DFT results

1. HfB2 (hafnium diboride) (space group P6/mmm), point defect Al_Hf, element-rich limits at μi = μi(pure element) or where a vacancy formation energy reaches zero, other compounds neglected: DFT (r2SCAN) (remark: not checked against measurements; may not be converged with the cell's size) heat of solution of bulk aluminum at the Hf-rich limit 3.62 eV, heat of solution of bulk aluminum at the B-rich limit 0.41 eV
2. AlN (aluminium nitride), point defect N_i, spin-polarized, total moment 1 μB at charge state +2 and 2 μB at charge state +1: HISS (remark: this method missed its lab check) double donor level (2+/+) above Ev 0.80 eV, double donor level (2+/+) below Ec 5.82 eV
3. the aqueous cleavage of the Ti-O bond of Ti(OH)2F-OTi(OH)3 (a cluster model of TiO2) by F⁻, 3 further explicit waters, etchant at 1 mol/L, an alternative to the lowest path found, a path on which the metal first binds the new group: LC-ωPBE-D3(BJ)/SMD//B3LYP-D4 (remark: this method missed its lab check; the metal has fewer neighbors than in many solids, so may react far more easily than its film; the metal may hold too few waters; ωB97M-V's barriers on metals are below measured ones; forms with a further bridge, which can be much lower, were left out) free energy of activation ΔG_act (25 °C, max. rise from reactants or any prior minimum) 55.2 kJ/mol
4. Ge (germanium), point defect Ti_i, at the measured lattice, charge +2, spin 1, about C3v symmetry, nucleus: Ge with 4 Ge at 2.44 to 2.45 Å, 6.18 Å from the atom with the most spin, mean of 3 alike: PBEsol on HSE06 geometries N↑ − N↓ in the atom's Voronoi cell 0.002 electrons
5. SiCl4 at Ni-terminated Ni2Si(100) (δ phase, b < a < c axis convention) precovered by 5.7 Cl per nm², surface cell area 1.05 nm²: RPBE//rev-vdW-DF2 (remark: the same calculation in rev-vdW-DF2 missed its lab check on clean surfaces) E_ads (negative if bound) 0.30 eV, ΔE_ads relative to the clean surface (positive = weaker adsorption) 0.22 eV
6. Rh (metallic rhodium) (space group Fm-3m), unsupported 2.96-nm-thick nanosheet with (110) faces, made, at 300 K, for charge transport in the [1-10] direction in a slab of 22 atomic planes: RPBE on rescaled r2SCAN geometries (remark: not checked against measurements; functionals differ widely on its moments) ballistic conductance per unit width for a Fermi level shift of -0.2 eV 61.8 G₀/nm, ballistic conductance per unit width for a Fermi level shift of -0.1 eV 63.6 G₀/nm, ballistic conductance per unit width for a Fermi level shift of +0.1 eV 67.7 G₀/nm, ballistic conductance per unit width for a Fermi level shift of +0.2 eV 71.4 G₀/nm
7. sapphire (aluminium oxide), nearest-neighbor Y_Al–Zn_Al pair, charge state -1: DFT (r2SCAN) (remark: such values missed their lab check, which had only other elements) initial-state shift in Al 2p core-electron binding energy (ΔCEBE) from its perfect-crystal value, for a single atom 2.7 Å from the defect center -0.70 eV, initial-state shift in Al 2p core-electron binding energy (ΔCEBE) from its perfect-crystal value, for a single atom 2.8 Å from the defect center -0.54 eV, ΔEB(Al 2p) relative to the perfect crystal (initial state, mean of 2 atoms 3.6 Å from the defect centre) -0.41 eV
8. F-43m GaP containing 7.7×10²⁰ cm⁻³ of Sc_Ga defects (3.12% of Ga sites), periodically doped with neutral impurities, r2SCAN cell parameters from before doping, excluding SOC: LAK on r2SCAN geometries (remark: not checked against measurements) conduction valley offset ΔEL from the band edge (undoped host) 0.230 eV, dopant-induced change in the L-valley offset from the conduction band edge 0.161 eV, energy of the zone-centre electron valley measured from the conduction-band edge, without doping 0.665 eV, change in Γ-valley energy upon doping, measured from the conduction band edge 0.155 eV
9. bare monoclinic HfO2 (-111) slab, band of the rock of CH3 bonded to N (the higher in wavenumber of 2 such; one mode per cell) at the reacting site after the step SiMe3(NMe2) → SiMe3* + NMe2*, cell area 1.3 nm²: r2SCAN+rVV10 (remark: such values missed their lab check in r2SCAN+rVV10; the product may have lower forms) harmonic frequency ω 1205 cm^-1
10. bare Co(0001), surface Co atom (bonded to 9 Co, and to F of the adsorbate; 0.1 Å above the adsorbate-free surface's top heavy atom; one of 3 alike) beside reacted CF2 (split into CF (on Co) and F (on Co)), coverage 1.19 per nm²: PBEsol ΔSCF on r2SCAN+rVV10 geometries (remark: its lab check passed, but had no case like this; its calibration, in a metal, may not carry over; other products may be lower; about the mean of a spin-split line) binding energy of the Co 2p3/2 photoemission line (zero at the Fermi level, calibrated using one measured line) 778.17 eV
11. an intermediate of the gas-phase ligand exchange IrH3F3 + SiH4 → IrH4F2 + SiH3F, quartet, whose only reacting bonds are the old Ir-F and the new Si-F: PW6B95-D3(BJ)//ωB97X-D3(BJ) (remark: not checked against measurements; a species has a lower, rearranged form; strong spin-orbit coupling is left out; a species is a high-lying quartet, not what would really form) ΔH(298 K) relative to separated reactants -65.2 kJ/mol
12. fluorine-terminated anatase TiO2(101) with 5.2 terminal and 5.2 bridging F atoms per square nanometre, C atom (bonded to O and 2 C; one of 2 alike) of intact adsorbed acetylacetone (enol), surface concentration Γ = 0.86 nm⁻²: PBEsol ΔSCF on r2SCAN+rVV10 geometries (remark: its lab check passed, but had no case like this; a bond of the surface opens) C 1s binding energy (referenced to the vacuum level of the adsorbate-free surface, calibrated to one measured line) 293.90 eV